DFT results

P63/mmc Cd(0001) on P63mc AlN(10-10) by r²SCAN+rVV10 with HSE06 band edges (remark: this method failed a lab check: a barrier's change between two metals on one substrate) → electron barrier 2.73 eV, hole barrier 2.92 eV
monoclinic hafnium oxide (111) covered by cubic ScPt3(100) by r²SCAN+rVV10 with HSE06 band edges (remark: this method failed a lab check: a barrier's change between two metals on one substrate) → electron barrier 1.97 eV, hole barrier 3.69 eV
cubic barium stannate (100) covered by rhombohedral trinickel diselenide (10-11) by r²SCAN+rVV10 with HSE06 band edges (remark: this method failed a lab check: a barrier's change between two metals on one substrate) → electron barrier 0.136 eV, hole barrier 2.45 eV
hexagonal aluminum nitride (11-20) covered by L12 NbRh3(110) by r²SCAN+rVV10 with HSE06 band edges (remark: this method failed a lab check: a barrier's change between two metals on one substrate) → electron barrier 3.08 eV, hole barrier 2.56 eV